First-principles data

HSE06 run on Ta4Co5 (100) (#139), 4.0-Å-thick slab finished: total magnetic moment per atom = 0.87 μ_B/atom
HSEsol run on Ba2OsInO6 (Fm-3m) (remark: not the ground state) finished: theoretical width of the largest electronic gap close to EF = 2.137 eV, theoretical energy of the lowest unoccupied state relative to the highest occupied state = 2.137 eV, largest on-site spin moment = 1.660 μB
LDA run on ordered W0.5Mo0.5Se1.5Te0.5 (#187) finished: theoretical width of the largest electronic gap close to EF = 0.562 eV, theoretical energy of the lowest unoccupied state relative to the highest occupied state = 0.562 eV
LDA run on SnTe2 (P63mc), I substituting for Te (site 1 of 2), 1 in 16 finished: density of states N(E) averaged over approximately EF ± 0.4 eV = 0.513 states/eV per atom
vdW-DF-cx run on Sr2Ni4SnSb3 (#115), neutral vacancy on the antimony sublattice (4-fold site), 30 atoms/cell finished: density of states N(E) averaged over approximately EF ± 0.4 eV = 0.684 states/eV per atom
r2SCAN run on Mg2Pt (I4/mcm), Tl substituting for Mg, 1 in 16 finished: substitutional energy = 0.95 eV
M08-HX run on BaScCuTe3 (#63) finished: theoretical width of the largest electronic gap close to EF = 3.045 eV, theoretical energy of the lowest unoccupied state relative to the highest occupied state = 3.045 eV
OFR2 run on neptunium diboride (#191), neutral hydrogen at an interstitial site, 24-atom simulation cell, B-rich chemical potentials (remark: doubtful: it includes the strain energy of another functional's geometry) finished: ΔEf = 0.94 eV
LDA run on Mg3Y2Cu2 (#65) finished: V/N = 20.9 Å³/atom
PBEsol run on ordered Cd0.5Hg0.5Se0.5Te0.5 (#26) finished: theoretical energy of the lowest unoccupied state relative to the highest occupied state = 0.000 eV
HSE06 run on Pt4NiCu5 (100) (#12), 13.0-Å-thick slab (remark: doubtful) finished: work function Φ = 4.96 eV
PBEsol run on alpha-Gd2NCl3, neutral vacancy on the chlorine sublattice (8-fold site), 24 atoms/cell (remark: doubtful) finished: net spin magnetization integrated over the cell = 55.83 μB, largest on-site spin moment = 6.823 μB
HSE06 run on MnV5B8 (#5) finished: theoretical band-gap energy = 0.00 eV
r2SCAN run on TiRuIr2O8 (#44) finished: density of states N(E) averaged over approximately EF ± 0.4 eV = 0.452 states/eV per atom, isotropic shear modulus μ (Hill approximation) = 101.5 GPa, Young's modulus E in the Hill approximation = 271.5 GPa, ΔH_mix relative to RuIrO4 (I41md) and TiIrO4 (I41md) = 17.93 meV/atom, Poisson's ratio (Voigt–Reuss–Hill average) = 0.338, vL (polycrystal) = 6.913 km s⁻¹
PBEsol+D3 run on ordered Cs0.5K1.5AuSb (#6), neutral vacancy on the gold sublattice, 32-atom cell, μi = μi(pure element) (remark: doubtful: it includes the strain energy of another functional's geometry) finished: ΔEf = 0.88 eV
MS1 run on ordered TlOCl0.5Br0.5 (#25), two-dimensional (2D) nanosheet, 2L (remark: doubtful) finished: conduction band minimum below the vacuum level = 6.68 eV